Calculated properties

V4Rh5, (100) film, about 8 Å thick ({110} on the underlying cubic axes), with Co for the outermost Rh | r2SCAN meta-GGA (remark: doubtful) | electronic DOS in a window of about ±0.2 eV centered on the Fermi energy: 1.010 states/eV per atom | spin polarization near the Fermi level: -5.87 % | largest atomic spin magnetic moment: 1.482 Bohr magnetons
rhombohedral CuGa2LaPt4 (11-20) (space group R-3m, #166), film 6.4 angstroms in thickness | r2SCAN meta-GGA | average nearest-neighbor distance ⟨d_NN⟩: 2.591 Å | z_max − z_min of the slab's atomic positions: 4.564 Å | minimum distance between any two atoms: 2.469 Å